Calculated properties

At the DFT-PBEsol level, CsW2C6 (space group Fd-3m) (on the lattice of CsW2O6) shows a mean density of states in a window of roughly ±0.4 eV centred on E_F of 0.442 states/eV per atom. According to LDA (VWN), orthorhombic AgF₂ (-3% uniaxial strain along [100]) has a mean density of states in a window of roughly ±0.4 eV centred on E_F of 0.565 states/eV per atom. According to DFT-PBE, ordered Zr₀.₁₂₅Ti₀.₈₇₅Si (space group Pmmm) (-1% uniaxial strain along [100]) has a mean density of states in a window of roughly ±0.4 eV centred on E_F of 0.562 states/eV per atom. According to DFT (LDA), As4SeO (space group Pc) (at 2 GPa) has a mean density of states in a window of roughly ±0.4 eV centred on E_F of 0.307 states/eV per atom. At the DFT-PBE level, HfVSe₄ (space group P3̄m1) (-1% biaxial strain in the (0001) plane) shows a mean density of states in a window of roughly ±0.4 eV centred on E_F of 0.442 states/eV per atom, a spin polarization around the Fermi energy of 58.81 % and a largest atomic spin magnetic moment of 1.520 μ_B. According to WC, GeSi₃C₃Sn (space group P3m1) (at 3 GPa) has a mean density of states in a window of roughly ±0.4 eV centred on E_F of 0.160 states/eV per atom. According to PBE+D3(BJ), ZrCSi₂Te₈ (space group P3m1) has a mean density of states in a window of roughly ±0.4 eV centred on E_F of 0.634 states/eV per atom. At the r2SCAN+rVV10 level, NbW2MoS8 (space group P3m1) (remark: doubtful) shows a mean density of states in a window of roughly ±0.4 eV centred on E_F of 0.181 states/eV per atom. At the DFT-PBEsol level, ZrPdNi₂Si₄ (space group Pm) (+3% biaxial strain in the (001) plane) shows a mean density of states in a window of roughly ±0.4 eV centred on E_F of 0.433 states/eV per atom, a strain energy per atom of 7.852 meV/atom and a mean in-plane stress σ_∥ (positive = tensile) of 3.158 GPa. According to DFT-PBEsol, In₃Na₅O₄ (space group Pmm2) has a mean density of states in a window of roughly ±0.4 eV centred on E_F of 0.133 states/eV per atom. According to PBE+D3, Bi2Sr2MgCu2O8 (space group I4/mmm) (at 6 GPa) (remark: doubtful) has a mean density of states in a window of roughly ±0.4 eV centred on E_F of 0.158 states/eV per atom. At the rVV10 level, GeBiGa₃Te₇ (space group P3m1) (+1.5% biaxial strain in the (0001) plane) (remark: doubtful: the average over energy may be far from the value at the Fermi level itself, and can even change the other way) shows a mean density of states in a window of roughly ±0.4 eV centred on E_F of 0.477 states/eV per atom. At the DFT-PBE level, ordered Ta₀.₂₅Nb₀.₇₅C (space group Pmm2) shows a mean density of states in a window of roughly ±0.4 eV centred on E_F of 0.226 states/eV per atom. At the r2SCAN+rVV10 level, HfWTi₂O₈ (space group Cmm2) shows a mean density of states in a window of roughly ±0.4 eV centred on E_F of 0.273 states/eV per atom, a spin polarization around the Fermi energy of 69.79 % and a largest atomic spin magnetic moment of 0.949 μ_B. At the DFT (LDA) level, ScB2N3 (space group P3m1) shows a mean density of states in a window of roughly ±0.4 eV centred on E_F of 0.423 states/eV per atom. At the DFT-PBEsol level, WMoN2 (space group C2/m) (+1.6% uniaxial strain along [010]) shows a mean density of states in a window of roughly ±0.4 eV centred on E_F of 0.445 states/eV per atom, a strain energy per atom of 3.985 meV/atom and an applied uniaxial stress (σ > 0 for tension) of 8.168 GPa. According to DFT-PBEsol, HfZrNb2O8 (space group Pm) (-0.75% uniaxial strain along [001]) (remark: doubtful) has a mean density of states in a window of roughly ±0.4 eV centred on E_F of 0.424 states/eV per atom. At the DFT (LDA) level, W₃VS₇Se (space group P3m1) (+2.4% biaxial strain in the (0001) plane) shows a mean density of states in a window of roughly ±0.4 eV centred on E_F of 0.224 states/eV per atom, a largest atomic spin magnetic moment of 0.056 μ_B and a spin polarization around the Fermi energy of -17.11 %. According to WC, RhCo (space group P3m1) (P3m1 order with 38% unlike pairs) has a mean density of states in a window of roughly ±0.4 eV centred on E_F of 1.317 states/eV per atom, a spin polarization around the Fermi energy of -15.85 % and a largest atomic spin magnetic moment of 1.817 μ_B. According to DFT-PBEsol, Pb₃SnC₂ (space group P3̄m1) has a mean density of states in a window of roughly ±0.4 eV centred on E_F of 0.403 states/eV per atom. At the DFT-PBEsol level, ordered Hf₀.₅Zr₀.₅N (space group P3m1) shows a mean density of states in a window of roughly ±0.4 eV centred on E_F of 0.263 states/eV per atom. According to DFT-r2SCAN, LiTe2O6 (space group Fd-3m) has a mean density of states in a window of roughly ±0.4 eV centred on E_F of 0.062 states/eV per atom. At the DFT-PBEsol level, Ta₂WC₃ (space group C2/m) (at 5 GPa) shows a mean density of states in a window of roughly ±0.4 eV centred on E_F of 0.355 states/eV per atom. According to DFT-PBEsol, Ba₄As₃ (space group I4̄3d) (-4.5% uniaxial strain along [001], other dimensions held) has a mean density of states in a window of roughly ±0.4 eV centred on E_F of 0.633 states/eV per atom, a strain energy per atom of 16.24 meV/atom and an applied uniaxial stress (σ > 0 for tension) of -3.439 GPa.